Calculated properties

the α-Ga2O3 (11-20)/Pd interface was studied in r²SCAN, where its interface energy E_int equals 1.93 J/m^2. In replacing Si at the interface between Si(001) and SiO2, model with interface roughness (at a coverage of 1.69 × 10¹⁴ atoms cm⁻²) was studied in r²SCAN (remark: energies inside the insulator are largely the cost of charging the slab; an idealized interface; this method failed its lab check), where its interstitial energy in the SiO2 interior with respect to the main interface site equals 1.05 eV. Within r²SCAN+rVV10 with HSE06 band edges, TiAl (101) on TeO2 (100) (remark: the interface didn't stay intact) is found to have an electron injection barrier of 1.21 eV. Within r²SCAN, the ZnSe (001)/TiAl interface is found to have an interface energy E_int of 0.31 J/m^2.